First-principles data

three-coordinated O vacancy next to the Al dopant in the polar phase of HfO<sub>2</sub> (Δμ(O) = −4 eV); VASP (PBEsol, Makov-Payne); depth of the first electron 1.19 eV; relaxation energy of the first electron 1.03 eV